First-principles data

sulfur atom replacing platinum in a free-standing 1T-PtS2 monolayer; dielectric-dependent range-separated hybrid r²SCAN (remark: such values missed their lab check); ε(2+/+) − Ev -0.13 eV; Ec − ε(2+/+) 3.29 eV; (+2/+1) transition level referenced to vacuum -7.39 eV; ε(+/0) − Ev 1.09 eV; Ec − ε(+/0) 2.07 eV; (+1/0) transition level referenced to vacuum -6.17 eV